In$_3$Al$_3$As$_2$PBi$_3$ [Cm, No. 8] was studied in PBE+D3 (remark: doubtful: it includes the strain energy of another functional's geometry), where its energy of mixing from InAlAsBi and InAlPBi in the R3m structure equals -0.384 meV/atom.